Ta4NbGe in Amm2, orthorhombic / LDA / mean density of states in a window of roughly ±0.4 eV centred on E_F: 0.807 states/eV per atom
LaSc2Rh9 in C2/m, monoclinic / PBEsol / mean density of states in a window of roughly ±0.4 eV centred on E_F: 1.031 states/eV per atom
SrMg2PtSi in I4mm, tetragonal / AM05 / mean density of states in a window of roughly ±0.4 eV centred on E_F: 0.438 states/eV per atom
PtPd3Te8 in P-3m1 / HSE06 / mean density of states in a window of roughly ±0.4 eV centred on E_F: 0.366 states/eV per atom
Hf6NiTe2 in P31m, trigonal, selenium incorporated on the tellurium sublattice (Se_Te), 1 in 6 / TM / mean density of states in a window of roughly ±0.4 eV centred on E_F: 0.638 states/eV per atom
ordered Sn0.25Si0.75 in Pm, monoclinic / PBEsol / mean density of states in a window of roughly ±0.4 eV centred on E_F: 0.150 states/eV per atom
Ta3AlC2 in P63/mmc, hexagonal, molybdenum incorporated on the tantalum sublattice (Mo_Ta) (3-fold site), 1 in 24 / HSE06 / mean density of states in a window of roughly ±0.4 eV centred on E_F: 0.155 states/eV per atom
MgPt6Bi in P4/mmm, tetragonal, neutral platinum vacancy (V_Pt) (next to 4 Mg and 8 Pt), 32-atom cell / r2SCAN+SOC / mean density of states in a window of roughly ±0.4 eV centred on E_F: 0.491 states/eV per atom
Y8ZnP3Te4 in R-3m, rhombohedral / optB88-vdW / mean density of states in a window of roughly ±0.4 eV centred on E_F: 0.445 states/eV per atom
ZrNb2MoS8 in P3m1, trigonal, bismuth incorporated on the niobium sublattice (Bi_Nb) (site 1 of 2), 1 in 6 / rVV10 / mean density of states in a window of roughly ±0.4 eV centred on E_F: 0.405 states/eV per atom / DOS spin polarization near E_F: -6.33 % / largest atomic spin magnetic moment: 0.328 μB
Nb3Si2 in P4/mbm, tetragonal / WC / mean density of states in a window of roughly ±0.4 eV centred on E_F: 0.602 states/eV per atom
CaPtP in P-3m1, trigonal, neutral phosphorus vacancy (V_P), 54-atom cell / PBEsol / mean density of states in a window of roughly ±0.4 eV centred on E_F: 0.520 states/eV per atom